DFT results

bixbyite In2O3, complex formed by substitutional titanium on the indium site and substitutional zinc on the indium site, charge +1, spin 1/2, on the In site with 6 O at a mean 2.19 Å and the In site with 6 O at a mean 2.19 Å, about C1 symmetry, nucleus: In with 6 O at 2.12 to 2.29 Å, 4.79 Å from the atom with the most spin; r²SCAN on HSE06 geometries (remark: a lower, rearranged state exists); ¹¹⁵In nuclear quadrupole coupling constant: -113 MHz; spin density integrated over the atom's Voronoi cell: 0.001 electrons